First-principles data

We ran r2SCAN+rVV10 on the etch step (*O)3SiCl + HF(g) + NH3(g) → (*O)3SiF + HCl(g) + NH3(g) (HF replacing Cl, with NH3 as the proton's relay) on α-cristobalite SiO2(101) with a surface Cl concentration of 4.9 × 10¹⁴ atoms/cm² (lateral cell size: 1.63 nm²) (remark: not checked against measurements) and found that its E(slab with both reactants co-adsorbed) − E(slab) − ΣE(isolated molecules) is -1.08 eV and its ΣE(isolated products) − ΣE(isolated reactants) is -0.55 eV.

We ran HSE06-D3(BJ)//r2SCAN+rVV10 with a CCSD(T) cluster correction on the etch step (*Si)SiH2F + HF(g) + H2O(g) → *SiH + H2O(g) + SiH2F2(g) (HF breaking the last Si-Si back bond, with H2O as the proton's relay) on H/Si(111) at a coverage of one H on every top-layer Si atom (lateral cell size: 1.15 nm²) (remark: not checked against measurements) and found that its E(slab with both reactants co-adsorbed) − E(slab) − ΣE(isolated molecules) is -0.69 eV, its ΣE(isolated products) − ΣE(isolated reactants) is -1.29 eV, its ΔE_rxn from isolated reactants to adsorbed products (before desorption) is -1.69 eV and its energy required to desorb both gaseous products is 0.41 eV.